Calculated properties

Formula & Space group & Method & Average volume per atom [A^3/atom] \\
\hline
CoPd$_{7}$ intermetallic & I4/mmm & DFT (r2SCAN) & 14.6 \\